With transition-state theory on optB88-vdW//r²SCAN+rVV10, we obtain for the reaction O-H* + HfCl4 → O-HfCl3* + HCl at a full inhibitor layer of butanethiol (bound by BuSH + NH2* → C4H9S* + NH3; 3.8 per nm²), less one molecule per cell, on (001)-oriented monoclinic HfO$_{2}$ with an aminated surface of 3.8 NH$_{2}$ bridges and 3.8 OH bridges per nm² (lateral cell area 1.06 nm², under 10 Pa of gas) (remark: not checked against measurements; no saddle was found; the products lie above the transition state; the slab has a lower form; with estimated vibrations) a log10 γ (γ = reaction probability per collision) at 250 °C of 0.0.

Calculations on the reaction Ru(tmm)(CO)3 → Ru(tmm)(CO)2* + CO* (Ru(tmm)(CO)3 = tricarbonyl(trimethylenemethane)ruthenium) at a full inhibitor layer of benzaldehyde (bound by benzaldehyde → benzaldehyde*; 2.2 per nm²), less one molecule per cell, on clean TiN(100) (lateral cell area 1.78 nm², under 10 Pa of gas) with transition-state theory on r²SCAN+rVV10 (remark: not checked against measurements; a higher saddle may lie on the way; from a constrained structure, not a true saddle; with estimated vibrations) yield an Arrhenius activation energy of the reaction from the adsorbed state at 250 °C of 0.74 eV, a log10 of the attempt frequency for reaction from the adsorbed state in s⁻¹ at 250 °C of 13.1, a log10 k$_{fwd}$ (k$_{fwd}$ in s⁻¹, adsorbed reactant) at 250 °C of 5.9, a log10 of the backward rate constant (s⁻¹) at 250 °C of 6.3 and a log10 of the forward rate per site in s⁻¹ at 250 °C, ignoring the reverse reaction of 0.9.